Computed values

Formula; Symmetry; Theory; Energy of formation [eV per atom]
monoclinic Ba7Cu4La16O40Pt4Sr; C2/m; r²SCAN+U; -3.0